O4 P1 Sc1 (space group P2/c) / DFT (PBEsol) / hole mass (harmonic mean over directions) 1.873 m_e / shear modulus (Hill average) 83.85 GPa / Young's modulus (Hill average) 221.3 GPa / Poisson's ratio (Hill average) 0.320 / longitudinal speed of sound in a polycrystal 8.699 km/s
Ca1 Cd1 Se2 (space group R-3m) / DFT (PBEsol) (remark: doubtful) / hole mass (harmonic mean over directions) 0.404 m_e
C6 N6 O3 (space group P6$_3$/m) / DFT-LDA / hole mass (harmonic mean over directions) 5.440 m_e
Ge1 Mg1 N2 (space group R-3m) / EV93 / hole mass (harmonic mean over directions) 0.711 m_e